Computed values

At the DFT-r2SCAN level, orthorhombic lanthanum indium oxide (species: CO2) shows an energy given off on taking up CO2 of 1.78 eV per molecule and a mass that the first step takes up as CO2 of 7.3 %.